First-principles data

| Compound | System | Functional | Remark | Result |
|---|---|---|---|---|
| low-cristobalite SiO2 (101) facet terminated by single silanols at 4.9/nm² | O atom (in Cl3H3HfO4Ta; bonded to H and Ta) of the adsorbed product of the step Ta-O-H* + HfCl4 → Ta-O-HfCl3* + HCl (earlier: TaCl5 binds at O-H and loses Cl as HCl, then H2O replaces the grafted group's Cl with OH, releasing HCl (four times)), coverage = 0.61/nm2 | r2SCAN+rVV10 | the product may have lower forms | O-H bond distance 0.96 Å; O-Ta bond distance 1.86 Å; vertical position with respect to the top non-H surface atom prior to adsorption 2.5 Å |
| hydroxylated monoclinic HfO2(-111), with 2.3 terminal OH and 2.3 bridging OH per nm² | surface O atom (bonded to H and Hf, and to B of the adsorbate; 0.2 Å above the adsorbate-free surface's top heavy atom) beside reacted B2H6 (rearranged), coverage 0.76 per nm² | r2SCAN+rVV10 | other products may be lower | O-H bond distance 0.96 Å; O-Hf bond distance 2.22 Å; bond length between surface O and adsorbate B 1.46 Å |
| hydroxylated wurtzite ZnO(0001) (5.6 bridging OH/nm²) | surface O atom (bonded to H and Zn, and to C of the adsorbate; donating an H bond to O; 0.6 Å above the adsorbate-free surface's top heavy atom) beside intact adsorbed acetic acid, coverage = 0.92/nm2 | r2SCAN+rVV10 | the slab has an unscreened polarization field; at best metastable, as a reacted form is lower; a bond of the surface opens | O-H bond distance 1.06 Å; O-Zn bond distance 2.03 Å; bond length between surface O and adsorbate C 1.45 Å; r(H···O) as hydrogen-bond donor 1.47 Å |
| clean RuAl(110) | O atom (bonded to H and O, and to Ru of the surface) of intact adsorbed H2O2, coverage = 1.00/nm2 | r2SCAN+rVV10 | at best metastable, as a reacted form is lower | O-H bond distance 0.97 Å; internuclear distance of the oxygen-oxygen bond 1.48 Å; adsorbate–surface O–Ru bond length 2.22 Å; vertical position with respect to the top non-H surface atom prior to adsorption 2.3 Å |
| clean TiN(100) | O atom (bonded to H and C, and to Ti of the surface; donating an H bond to N) of intact adsorbed iPrOH, coverage = 0.86/nm2 | r2SCAN+rVV10 | - | O-H bond distance 0.97 Å; O-C bond distance 1.45 Å; adsorbate–surface O–Ti bond length 2.28 Å; r(H···N) as hydrogen-bond donor 2.20 Å; vertical position with respect to the top non-H surface atom prior to adsorption 2.2 Å |
| unpassivated silicon (100) in the p(2×2) tilted-dimer structure | O atom (bonded to H and C, and to Si of the surface) of intact adsorbed MeOH, coverage = 0.85/nm2 | r2SCAN+rVV10 | - | O-H bond distance 0.97 Å; O-C bond distance 1.47 Å; adsorbate–surface O–Si bond length 1.90 Å; vertical position with respect to the top non-H surface atom prior to adsorption 1.3 Å |
| bare Mo(110) | O atom (bonded to H and C, and to Mo of the surface) of intact adsorbed tBuCOOH, coverage 0.89 per nm² | r2SCAN+rVV10 | - | O-H bond distance 0.97 Å; O-C bond distance 1.44 Å; adsorbate–surface O–Mo bond length 2.23 Å; vertical position with respect to the top non-H surface atom prior to adsorption 2.2 Å |
| amorphous Al2O3 bearing 7.2 OH groups per square nanometer | surface O atom (bonded to H and Al, and to In of the adsorbate; level with the adsorbate-free surface's top heavy atom) beside intact adsorbed InMe3, coverage = 0.90/nm2 | r2SCAN+rVV10 | one small patch, and a learned potential made the glass; the surface is metastable, as it has a lower form; at best metastable, as a reacted form is lower; a bond of the surface opens | O-H bond distance 0.96 Å; O-Al bond distance 1.77 Å; bond length between surface O and adsorbate In 2.29 Å |
| amorphous InGaZnO4 bearing 6.9 OH groups per square nanometer | surface O atom (bonded to H and Zn, and to Al of the adsorbate; 1.5 Å below the adsorbate-free surface's top heavy atom) beside reacted AlEt3 (split into C4H10Al (on O) and C2H5 (on Ga)), coverage = 0.86/nm2 | r2SCAN+rVV10 | one small patch, and a learned potential made the glass; the surface is metastable, as it has a lower form; other products may be lower | O-H bond distance 0.96 Å; O-Zn bond distance 2.10 Å; bond length between surface O and adsorbate Al 1.81 Å |
| hydroxylated MgO(111) surface with 13.1 bridging OH groups per nm² | surface O atom (bonded to H and 3 Mg, and to Al of the adsorbate; 0.2 Å above the adsorbate-free surface's top heavy atom; one of 3 alike) beside intact adsorbed AlCl3, coverage = 1.09/nm2 | r2SCAN+rVV10 | - | O-H bond distance 0.97 Å; d_min(O–Mg) 2.08 Å; distance from O to its farthest bonded Mg neighbor 2.29 Å; bond length between surface O and adsorbate Al 2.00 Å |
| TaN(100) (cubic, clean, distorted) | O atom (in OH; bonded to H, and to Ta of the surface) of reacted H2O (split into OH (on Ta) and H (on N)), coverage = 0.65/nm2 | r2SCAN+rVV10 | the thin slab distorts; the surface is metastable, as it has a lower form; other products may be lower | O-H bond distance 0.96 Å; adsorbate–surface O–Ta bond length 1.93 Å; vertical position with respect to the top non-H surface atom prior to adsorption 1.4 Å |
| clean NiAl(110) | O atom (bonded to H and C, and to Al of the surface) of intact adsorbed HCOOH, coverage = 1.08/nm2 | r2SCAN+rVV10 | - | O-H bond distance 0.97 Å; O-C bond distance 1.57 Å; adsorbate–surface O–Al bond length 1.89 Å; vertical position with respect to the top non-H surface atom prior to adsorption 1.9 Å |
| Ge(100)-2×1 surface saturated with H–Ge–Ge–OH dimers, all oriented the same way within a row | surface O atom (bonded to H and Ge, and to Hf of the adsorbate; 0.1 Å above the adsorbate-free surface's top heavy atom) beside the adsorbed product of the step O-H* + HfCl4 → O-HfCl3* + HCl, coverage = 0.78/nm2 | r2SCAN+rVV10 | the product may have lower forms | O-H bond distance 0.97 Å; O-Ge bond distance 1.91 Å; bond length between surface O and adsorbate Hf 2.22 Å |
| NH2- and NH-covered beta-phase Si3N4(0001) (6.0 and 6.0 per nm², respectively) | O atom (in a molecule with no bond to the surface; bonded to H and C; donating an H bond to N) of intact adsorbed acetic acid, coverage = 0.67/nm2 | r2SCAN+rVV10 | - | O-H bond distance 1.05 Å; O-C bond distance 1.32 Å; r(H···N) as hydrogen-bond donor 1.57 Å; vertical position with respect to the top non-H surface atom prior to adsorption 1.9 Å |
| hydroxylated (0001) surface of hexagonal La2O3 with 10.0 OH groups per nm² | surface O atom (bonded to H and 2 La; accepting an H bond from O; level with the surface's top heavy atom) | r2SCAN+rVV10 | one of several forms of this termination; the surface is metastable, as it has a lower form | O-H bond distance 0.96 Å; d_min(O–La) 2.48 Å; distance from O to its farthest bonded La neighbor 2.50 Å; hydrogen-bond distance to the H of the donor O–H group 2.12 Å |
| clean Ir(111) surface | O atom (bonded to H and C, and to Ir of the surface) of intact adsorbed iPrOH, coverage = 0.98/nm2 | r2SCAN+rVV10 | - | O-H bond distance 0.97 Å; O-C bond distance 1.47 Å; adsorbate–surface O–Ir bond length 2.23 Å; vertical position with respect to the top non-H surface atom prior to adsorption 2.3 Å |